DFT-r2SCAN predicts that the (110) surface of MnNiAl2 (P4/mmm) (4.0 Å film) has a work function of 4.57 eV.
DFT-PBEsol gives a thin film exposing the (110) face of AuPd (t_film ≈ 10 Å, surface ∥ parent {100}_cubic, outermost Au → Pt) (remark: doubtful) a work function of 5.55 eV.
DFT (LDA) predicts that the (100) surface of Pt2Mo-type VNi2 (Immm) (7.5 Å film) has a work function of 4.65 eV.
DFT-PBEsol predicts that NbO4Ti (100) (#44) (t_film = 3.9 Å) has a work function of 3.61 eV.